Computed values

* Li$_3$RhNp$_2$Se$_6$ (C2/m, no. 12): r2SCAN shifted to the HSE06 gap computed onset above band gap 0.29 eV, onset of direct absorption at 10 per μm 1.45 eV, direct absorption at 589 nm 21 per μm, efficiency of an ideal solar cell 0.5 μm thick by direct absorption 23.7 %
* Ba$_4$Nd$_2$Cd$_3$Se$_{10}$ (Cmc2$_1$, no. 36): r2SCAN+rVV10 shifted to the HSE06 gap (remark: 4f levels left out) computed onset above band gap 0.28 eV, onset of direct absorption at 10 per μm 3.20 eV, direct absorption at 589 nm 0.00 per μm, efficiency of an ideal solar cell 0.5 μm thick by direct absorption 11.2 %
* Bi2O2S (I4/mmm): r2SCAN shifted to the HSE06 gap computed onset above band gap 0.93 eV, onset of direct absorption at 10 per μm 2.68 eV, direct absorption at 589 nm 0.00 per μm, efficiency of an ideal solar cell 0.5 μm thick by direct absorption 7.3 %
* RbAsS3 (P2_1): r2SCAN+rVV10 shifted to the HSE06 gap computed onset above band gap 0.03 eV, onset of direct absorption at 10 per μm 3.08 eV, direct absorption at 589 nm 0.00 per μm, efficiency of an ideal solar cell 0.5 μm thick by direct absorption 7.6 %